{"formula": "orthorhombic copper iron oxide (Cu3FeO6)", "sg": "#65", "xc": "r2SCAN+U", "field gradient Vzz (Fe) [×10²¹ V/m²]": 9.68, "field gradient's asymmetry (Fe)": 0.43}
{"formula": "tetragonal yttrium rhodium palladium boride (YRh2PdB)", "sg": "#123", "xc": "r2SCAN", "field gradient Vzz (Y) [×10²¹ V/m²]": -1.22, "field gradient's asymmetry (Y)": 0.00, "field gradient Vzz (Rh) [×10²¹ V/m²]": 4.39, "field gradient's asymmetry (Rh)": 0.52, "field gradient Vzz (Pd) [×10²¹ V/m²]": -5.36, "field gradient's asymmetry (Pd)": 0.00}
{"formula": "Ca3Ga2Si3O12", "sg": "Ia-3d", "xc": "r2SCAN", "field gradient Vzz (Ca) [×10²¹ V/m²]": -3.49, "field gradient's asymmetry (Ca)": 0.19, "quadrupole coupling size (Ca) [MHz]": 3.45, "highest NQR line (Ca) [MHz]": 0.736, "field gradient Vzz (Ga) [×10²¹ V/m²]": 2.64, "field gradient's asymmetry (Ga)": 0.00}
{"formula": "monoclinic cesium thallium chromium chloride (CsTl2CrCl6)", "sg": "#14", "xc": "r2SCAN+U+rVV10", "field gradient Vzz (Cr) [×10²¹ V/m²]": 0.69, "field gradient's asymmetry (Cr)": 0.43, "quadrupole coupling size (Cr) [MHz]": 2.50, "highest NQR line (Cr) [MHz]": 1.29}
{"formula": "tetragonal intermetallic YScInAl", "sg": "#99", "xc": "r2SCAN", "field gradient Vzz (Y) [×10²¹ V/m²]": -1.09, "field gradient's asymmetry (Y)": 0.00, "field gradient Vzz (Sc) [×10²¹ V/m²]": 0.39, "field gradient's asymmetry (Sc)": 0.00, "quadrupole coupling size (Sc) [MHz]": 2.05, "highest NQR line (Sc) [MHz]": 0.440}
{"formula": "hexagonal calcium rhodium gallium silicide (CaRh3GaSi)", "sg": "#187", "xc": "r2SCAN", "field gradient Vzz (Ga) [×10²¹ V/m²]": -7.15, "field gradient's asymmetry (Ga)": 0.00, "quadrupole coupling size (Ga) [MHz]": 29.6, "highest NQR line (Ga) [MHz]": 14.8, "field gradient Vzz (Si) [×10²¹ V/m²]": -3.48, "field gradient's asymmetry (Si)": 0.00}
{"formula": "tetragonal intermetallic NiAuAl", "sg": "#107", "xc": "r2SCAN", "field gradient Vzz (Ni) [×10²¹ V/m²]": -1.11, "field gradient's asymmetry (Ni)": 0.00, "quadrupole coupling size (Ni) [MHz]": 4.35, "highest NQR line (Ni) [MHz]": 2.17, "field gradient Vzz (Al) [×10²¹ V/m²]": 1.01, "field gradient's asymmetry (Al)": 0.00}
{"formula": "orthorhombic intermetallic Y2Pd4Zn3", "sg": "#64", "xc": "r2SCAN", "field gradient Vzz (Y) [×10²¹ V/m²]": 2.68, "field gradient's asymmetry (Y)": 0.47}
{"formula": "monoclinic potassium strontium lead bromide (K2SrPbBr6)", "sg": "#14", "xc": "r2SCAN+rVV10", "field gradient Vzz (K) [×10²¹ V/m²]": -0.99, "field gradient's asymmetry (K)": 0.72, "quadrupole coupling size (K) [MHz]": 1.44, "highest NQR line (K) [MHz]": 0.780, "field gradient Vzz (Sr) [×10²¹ V/m²]": 0.76, "field gradient's asymmetry (Sr)": 0.74}
{"formula": "monoclinic K2TcI2Br4", "sg": "#12", "xc": "r2SCAN+rVV10", "field gradient Vzz (Br) [×10²¹ V/m²]": 31.0, "field gradient's asymmetry (Br)": 0.02, "quadrupole coupling size (Br) [MHz]": 231, "highest NQR line (Br) [MHz]": 116}
{"formula": "orthorhombic intermetallic CaPd5In7", "sg": "#44", "xc": "r2SCAN", "field gradient Vzz (Ca) [×10²¹ V/m²]": 0.75, "field gradient's asymmetry (Ca)": 0.72, "quadrupole coupling size (Ca) [MHz]": 0.741, "highest NQR line (Ca) [MHz]": 0.150}
{"formula": "Li5GaO4", "sg": "Pbca", "xc": "r2SCAN", "field gradient Vzz (Ga) [×10²¹ V/m²]": -4.45, "field gradient's asymmetry (Ga)": 0.43, "quadrupole coupling size (Ga) [MHz]": 18.4, "highest NQR line (Ga) [MHz]": 9.48}
{"formula": "tetragonal intermetallic La2AuGa3Al4", "sg": "#115", "xc": "r2SCAN", "field gradient Vzz (La) [×10²¹ V/m²]": -3.09, "field gradient's asymmetry (La)": 0.69, "quadrupole coupling size (La) [MHz]": 15.4, "highest NQR line (La) [MHz]": 3.14}
{"formula": "monoclinic Ge(PO4)(OH)", "sg": "#14", "xc": "r2SCAN", "field gradient Vzz (Ge) [×10²¹ V/m²]": 2.28, "field gradient's asymmetry (Ge)": 0.63, "quadrupole coupling size (Ge) [MHz]": 10.8, "highest NQR line (Ge) [MHz]": 1.74, "field gradient Vzz (H) [×10²¹ V/m²]": 3.60, "field gradient's asymmetry (H)": 0.16}
{"formula": "La5PdTe4", "sg": "I4/mmm", "xc": "r2SCAN+rVV10", "field gradient Vzz (Pd) [×10²¹ V/m²]": 17.1, "field gradient's asymmetry (Pd)": 0.00, "quadrupole coupling size (Pd) [MHz]": 272, "highest NQR line (Pd) [MHz]": 81.7}
{"formula": "monoclinic PSe", "sg": "#12", "xc": "r2SCAN+rVV10", "field gradient Vzz (P) [×10²¹ V/m²]": -9.81, "field gradient's asymmetry (P)": 0.37, "field gradient Vzz (Se) [×10²¹ V/m²]": -47.2, "field gradient's asymmetry (Se)": 0.32}